Crystal  Symmetry  Theory  Remark  Formation energy referenced to the Pmmn phases of MgZnO2 and MgCaO2 [meV per atom]
ZnCaMg2O4  Pmm2  RPA@r²SCAN  doubtful: it includes the strain energy of another functional's geometry  35.21